First-principles data

orthorhombic LaNi2Ge in No. 51 by r²SCAN => N_5d(EF) of La in states/(eV·La atom) 0.66, N_4f(EF) of La in states/(eV·La atom) 0.10, N_3d(EF) of Ni in states/(eV·Ni atom) 0.74, N_4s(EF) of Ge in states/(eV·Ge atom) 0.028, N_4p(EF) of Ge in states/(eV·Ge atom) 0.62
monoclinic Cu2Ag3Au4 in No. 12 by r²SCAN => N_3d(EF) of Cu in states/(eV·Cu atom) 0.097, N_4d(EF) of Ag in states/(eV·Ag atom) 0.049, N_5d(EF) of Au in states/(eV·Au atom) 0.069
MgMoNi6 in P4/mmm by r²SCAN => N_4d(EF) of Mo in states/(eV·Mo atom) 0.68, N_3d(EF) of Ni in states/(eV·Ni atom) 0.17
ScZr4Ti in C2/c by r²SCAN => N_3d(EF) of Sc in states/(eV·Sc atom) 0.96, N_4d(EF) of Zr in states/(eV·Zr atom) 0.91, N_3d(EF) of Ti in states/(eV·Ti atom) 0.93
cubic Laves phase HoPt2 by r²SCAN => N_5d(EF) of Ho in states/(eV·Ho atom) 0.50, N_5d(EF) of Pt in states/(eV·Pt atom) 0.25
Ni3Pd4 in C2/m by r²SCAN => N_3d(EF) of Ni in states/(eV·Ni atom) 1.24, N_4d(EF) of Pd in states/(eV·Pd atom) 0.66
Ti6IrSn in Pm-3 by r²SCAN => N_3d(EF) of Ti in states/(eV·Ti atom) 1.23, N_5d(EF) of Ir in states/(eV·Ir atom) 0.30, N_5s(EF) of Sn in states/(eV·Sn atom) 0.013, N_5p(EF) of Sn in states/(eV·Sn atom) 0.15
orthorhombic TmFe4Si2 in No. 58 by r²SCAN => N_5d(EF) of Tm in states/(eV·Tm atom) 0.41, N_3d(EF) of Fe in states/(eV·Fe atom) 0.41, N_3p(EF) of Si in states/(eV·Si atom) 0.29
Ti4MoPd in P4/mmm by r²SCAN => N_3d(EF) of Ti in states/(eV·Ti atom) 1.14, N_4d(EF) of Mo in states/(eV·Mo atom) 1.26, N_4d(EF) of Pd in states/(eV·Pd atom) 0.16
Ti12SnBi3 in Pmmm by r²SCAN => N_3d(EF) of Ti in states/(eV·Ti atom) 0.90, N_5s(EF) of Sn in states/(eV·Sn atom) 0.007, N_5p(EF) of Sn in states/(eV·Sn atom) 0.16, N_6s(EF) of Bi in states/(eV·Bi atom) 0.005, N_6p(EF) of Bi in states/(eV·Bi atom) 0.092
LaIr2GeP in P4/nmm by r²SCAN => N_5d(EF) of La in states/(eV·La atom) 0.56, N_4f(EF) of La in states/(eV·La atom) 0.085, N_5d(EF) of Ir in states/(eV·Ir atom) 0.36, N_4s(EF) of Ge in states/(eV·Ge atom) 0.066, N_4p(EF) of Ge in states/(eV·Ge atom) 0.23, N_3p(EF) of P in states/(eV·P atom) 0.26
orthorhombic Ru5Ga6 in No. 71 by r²SCAN => N_4d(EF) of Ru in states/(eV·Ru atom) 1.16, N_4s(EF) of Ga in states/(eV·Ga atom) 0.013, N_4p(EF) of Ga in states/(eV·Ga atom) 0.15